wurtzite ZnO with Ti on 4.17% of the cation sites and compensating vacancies on 4.17% of the cation sites, stress-free, one quasi-random Zn44Ti2O48 cell, single domain / r²SCAN+rVV10 / clamped-ion piezoelectric constant e33: -0.67 C/m² / internal-strain part of the piezoelectric constant e33: 2.08 C/m² / clamped-ion elastic constant C33: 304 GPa
polar orthorhombic (Pca21) ZrO2 with Nd on 6.25% of the cation sites and compensating vacancies on 1.56% of the O sites, stress-free, one quasi-random Zr30Nd2O63 cell, single domain, axis 1 the long one and 3 along the polarization as counted from fluorite / r²SCAN+rVV10 / clamped-ion piezoelectric constant e33: 0.61 C/m² / internal-strain part of the piezoelectric constant e33: -2.34 C/m² / clamped-ion elastic constant C33: 411 GPa
zinc- and titanium-codoped wurtzite GaN, with 16.7% and 16.7% of cation sites occupied, respectively, (0001) film at 0% biaxial strain, one quasi-random Ga32Zn8Ti8N48 cell, single domain / r²SCAN+rVV10 / clamped-ion piezoelectric constant e33: -1.03 C/m² / internal-strain part of the piezoelectric constant e33: 2.00 C/m² / clamped-ion elastic constant C33: 417 GPa
wurtzite AlN with 25% Sc on the cation sublattice, the Sc atoms occupying only every other basal plane, stress-free, Al36Sc12N48 cell, single domain / r²SCAN+rVV10 / clamped-ion piezoelectric constant e33: -0.52 C/m² / internal-strain part of the piezoelectric constant e33: 2.38 C/m² / clamped-ion elastic constant C33: 391 GPa
wurtzite Ga0.75Sc0.25N containing 12.5 at.% indium relative to total cations, stress-free, one quasi-random Ga30Sc12In6N48 cell, single domain / r²SCAN+rVV10 / clamped-ion piezoelectric constant e33: -0.87 C/m² / internal-strain part of the piezoelectric constant e33: 2.40 C/m² / clamped-ion elastic constant C33: 365 GPa
polar orthorhombic (Pca21) Hf0.5Zr0.5O2 with Ca on 6.25% of the cation sites and compensating vacancies on 3.12% of the O sites, (111) film at +2% biaxial strain, one quasi-random Hf15Zr15Ca2O62 cell, single domain, axis 1 the long one and 3 along the polarization as counted from fluorite / r²SCAN+rVV10 / clamped-ion piezoelectric constant e33: 0.52 C/m² / internal-strain part of the piezoelectric constant e33: -1.37 C/m² / clamped-ion elastic constant C33: 408 GPa
wurtzite AlN with Ca on 8.33% of the cation sites and Ti on 8.33% of the cation sites, (0001) film at -1% biaxial strain, one quasi-random Al40Ca4Ti4N48 cell, single domain / r²SCAN+rVV10 / clamped-ion piezoelectric constant e33: -0.55 C/m² / internal-strain part of the piezoelectric constant e33: 2.00 C/m² / clamped-ion elastic constant C33: 438 GPa
polar orthorhombic Hf0.5Zr0.5O2 containing Si on 3.12% of cation sites and uncompensated V_O on 1.56% of O sites, stress-free, one quasi-random Zr16Hf15SiO63 cell, single domain, axis 1 the long one and 3 along the polarization as counted from fluorite / r²SCAN+rVV10 / clamped-ion piezoelectric constant e33: 0.63 C/m² / internal-strain part of the piezoelectric constant e33: -1.88 C/m² / clamped-ion elastic constant C33: 429 GPa
lithium- and phosphorus-codoped wurtzite AlN, with 16.7% and 16.7% of cation sites occupied, respectively, stress-free, one quasi-random Al32Li8P8N48 cell, single domain / r²SCAN+rVV10 / clamped-ion piezoelectric constant e33: -0.39 C/m² / internal-strain part of the piezoelectric constant e33: 2.08 C/m² / clamped-ion elastic constant C33: 472 GPa
wurtzite GaN containing 16.7 at.% boron relative to total cations, (0001) film at -2% biaxial strain, one quasi-random Ga40B8N48 cell, single domain / r²SCAN+rVV10 / clamped-ion piezoelectric constant e33: -0.97 C/m² / internal-strain part of the piezoelectric constant e33: 0.84 C/m² / clamped-ion elastic constant C33: 536 GPa
calcium- and zirconium-codoped wurtzite AlN, with 16.7% and 16.7% of cation sites occupied, respectively, (0001) film at +1% biaxial strain, one quasi-random Al32Ca8Zr8N48 cell, single domain / r²SCAN+rVV10 / clamped-ion piezoelectric constant e33: -0.48 C/m² / internal-strain part of the piezoelectric constant e33: 2.49 C/m² / clamped-ion elastic constant C33: 354 GPa
wurtzite AlN with Y on 8.33% of the cation sites, with the dopants filling whole columns along c, stress-free, Al44Y4N48 cell, single domain / r²SCAN+rVV10 / clamped-ion piezoelectric constant e33: -0.46 C/m² / internal-strain part of the piezoelectric constant e33: 1.99 C/m² / clamped-ion elastic constant C33: 449 GPa